Simulation summary

GaGe14Sb (F-43m), (211) surface | DFT-r2SCAN | surface energy σ 0.98 J/m^2